Calculated properties

ZnHg₄SeTe₄ (I4̄)
functional: r2SCAN
enthalpy of formation: -0.27 eV atom⁻¹

Pt₂VTe₆ (C2/m)
functional: LDA
remark: doubtful: it includes the strain energy of another functional's geometry
enthalpy of formation: -0.32 eV atom⁻¹